First-principles data

Task: estimate the rev-vdW-DF2 result for adsorbed B atom on B-precovered Ru(0001), precoverage 23.9 × 10¹⁴ cm⁻² (cell cross-section 1.59 nm^2) (remark: the search may have missed a lower arrangement of the layer).
Answer: Bader charge on the adsorbate (net) -0.04 e, change in surface work function after adsorption -0.05 eV and maximum harmonic vibrational wavenumber of the adsorbate 757 cm⁻¹

Q: What does rev-vdW-DF2 give for Ni(Me-amd)2 adsorbed on Ni/Si-terminated NiSi(111) precovered with 1.3 Me-amd per nm² (1.54 nm² cell, Me-amd: N,N'-dimethylacetamidinate)?
A: The Bader charge on the adsorbate (net) is -1.46 e, the change in surface work function after adsorption is -0.74 eV and the maximum harmonic vibrational wavenumber of the adsorbate is 3065 cm⁻¹.

Q: What does rev-vdW-DF2 give for CHCO adsorbed on Ir(100)?
A: The Bader charge on the adsorbate (net) is -0.40 e, the work function change upon adsorption at one adsorbate per 1.19 nm² is 0.14 eV and the maximum harmonic vibrational wavenumber of the adsorbate is 2979 cm⁻¹.

Q: What does rev-vdW-DF2 give for SiH2I adsorbed on Si-terminated Mo3Si(110) precovered with 7.4 Br per nm² (1.35 nm² cell) (remark: the layer rearranges into a higher form than its reference, and a lower one may exist)?
A: The Bader charge on the adsorbate (net) is -0.06 e, the change in surface work function after adsorption is -0.03 eV and the maximum harmonic vibrational wavenumber of the adsorbate is 2204 cm⁻¹.

Task: estimate the rev-vdW-DF2 result for adsorbed MoOCl₃ on Mo(110) with preadsorbed Cl at 8.0 atoms/nm² (cell cross-section 1.12 nm^2) (remark: the layer rearranges into a higher form than its reference, and a lower one may exist).
Answer: Bader charge on the adsorbate (net) -1.36 e, change in surface work function after adsorption 0.76 eV and maximum harmonic vibrational wavenumber of the adsorbate 599 cm⁻¹

Task: estimate the rev-vdW-DF2 result for SiOC(CH₃)(CHC(CH₃)(O)) on CoSi₂(110), mixed Co/Si termination.
Answer: Bader charge on the adsorbate (net) -0.85 e, work function change upon adsorption at one adsorbate per 1.21 nm² -0.46 eV and maximum harmonic vibrational wavenumber of the adsorbate 3052 cm⁻¹